trigonal MnO6PtRh [P-31c, trigonal] by HSE06 -> theoretical VBM–CBM gap 0.47 eV
trigonal Gd2I2Pb [P-3m1, trigonal] by r2SCAN+rVV10 -> theoretical VBM–CBM gap 0.20 eV
tetragonal EuLaTe4 [P4mm, tetragonal] by HSE06 -> theoretical VBM–CBM gap 0.00 eV
CaSn(CO3)2 [R-3] by HSE06 -> theoretical VBM–CBM gap 4.81 eV
monoclinic Np2O7Sr2 [P21/m, monoclinic] by r2SCAN+U -> theoretical VBM–CBM gap 1.47 eV
RbPdCr2O8 [P-3] by HSE06 -> theoretical VBM–CBM gap 1.71 eV
CsPaB2O6 [Pmn21] by HSE06 -> theoretical VBM–CBM gap 5.25 eV
hexagonal Au2Pd6V [P-62m, hexagonal] by r2SCAN -> theoretical VBM–CBM gap 0.00 eV
tetragonal Ac4LaN5 [I4, tetragonal] by HSE06 -> theoretical VBM–CBM gap 0.77 eV
cubic B6Fe3Ni20 [Fm-3m, cubic] by r2SCAN -> theoretical VBM–CBM gap 0.00 eV
Mg2AgGa [P4/mmm] by r2SCAN -> theoretical VBM–CBM gap 0.00 eV
orthorhombic BrScTe [Pmmn, orthorhombic] by HSE06 -> theoretical VBM–CBM gap 1.25 eV